Simulation summary

At the r2SCAN+rVV10 level, CaS(100) with a NdS2(010) overlayer, lattice match 2 shows a work per unit area to separate the interface into two free surfaces of 0.585 J m-2, a minimum distance across the interface d_min of 2.87 Å and an interfacial dipole energy of 0.214 eV. At the r2SCAN+rVV10 with HSE06 band edges level, a vertical SnS/Sb2Te3 heterostructure of monolayers shows a conduction-band edge of SnS above that of Sb2Te3 of 1.41 eV. At the r2SCAN+rVV10 with HSE06 band edges level, a film of FeP2(010) on trigonal SiO2(01-11), lattice match 3 shows a valence-band edge of FeP2 above that of SiO2 of 2.47 eV and a conduction-band edge of FeP2 above that of SiO2 of -3.78 eV. According to DFT (r2SCAN), Sr3In2Ge (space group Cmcm, No. 63) has a calculated density of 4.64 g/cc, a decomposition energy (negative if stable) of 18 meV atom⁻¹, a crystal binding energy relative to isolated atoms of 2.96 eV/atom and a density of states at the Fermi level of 0.41 per eV per atom. At the r2SCAN+rVV10 level, MnAl(101) with a Li(110) overlayer, lattice match 3 shows a work per unit area to separate the interface into two free surfaces of 1.84 J m-2, a minimum distance across the interface d_min of 2.57 Å and an interfacial contact potential of -1.40 eV. At the an estimate of the branch point (r2SCAN) level, tetragonal TlInTe2 (space group I4/mcm) shows a branch-point energy relative to the valence band maximum of 0.48 eV. According to DFT (r2SCAN), ordered Ta0.5Nb0.5Al3 (space group P4/mmm, No. 123) has a modulus of rigidity (G) of 115 GPa and a Young's modulus of elasticity of 271 GPa. At the r2SCAN with HSE06 band edges level, the Ba/a-Al2O3 interface (remark: a learned potential made the glass; doubtful) shows a ΦBp of 5.02 eV. At the r2SCAN+rVV10 level, cubic HfO2(111) with a Ba2ZrO4(001) overlayer shows a work per unit area to separate the interface into two free surfaces of 0.929 J m-2, a minimum distance across the interface d_min of 1.98 Å and an interfacial dipole energy of -2.68 eV. According to HSE06+SOC, AlxGa1−xN (x = 0.5625)/AlxGa1−xN (x = 0.125), (10−10) orientation, at the in-plane lattice constant of GaN (remark: this method failed a lab check: barrier for holes) has a valence-band edge of Al0.5625Ga0.4375N above that of Al0.125Ga0.875N of -0.262 eV. According to a dielectric-dependent hybrid+SOC, β-Ga2O3/β-(AlxGa1−x)2O3 (x = 0.125), (001) orientation, at the in-plane lattice constant of β-AlIn0.5Ga0.5O3 has a conduction-band edge of β-Al0.25Ga1.75O3 above that of β-Ga2O3 of 0.172 eV, a calculated bandgap of β-Ga2O3 of 4.89 eV and a calculated bandgap of β-Al0.25Ga1.75O3 of 5.05 eV. At the r2SCAN+rVV10 with HSE06 band edges level, a Mn2Au(110) contact on AlF3(0001) (remark: this method failed a lab check: a barrier's change between two metals on one substrate) shows a ΦBn of 3.29 eV and a ΦBp of 7.45 eV.